First-principles data

α-cristobalite SiO2(101) with 4.9 single silanols per nm², reaction O-H* + MoOCl4 → O-MoOCl3* + HCl (first ligand exchange), 1.63 nm² cell by r2SCAN+rVV10 -> d(H–Cl) at the TS (bond formed) 1.54 Å, d(Mo–O) at the TS (bond formed) 2.03 Å, transition-state interatomic distance of the O–H bond broken in the reaction 1.21 Å, transition-state interatomic distance of the Mo–Cl bond broken in the reaction 3.35 Å, lower limit of the transition-state imaginary frequency 375 cm-1
otherwise H-covered Si(001)-2×1 at ε∥ = −1.5%, reaction Cl* + H* → HCl(g) (recombinative desorption; both atoms leave one Si atom) with both atoms from the first of two neighbouring top atoms that aren't dimerised (SiH-Cl and SiH-H), surface cell area 2.29 nm² by r2SCAN+rVV10 -> d(H–Cl) at the TS (bond formed) 1.47 Å, transition-state interatomic distance of the Si–H bond broken in the reaction 1.76 Å, transition-state interatomic distance of the Si–Cl bond broken in the reaction 2.87 Å, lower limit of the transition-state imaginary frequency 201 cm-1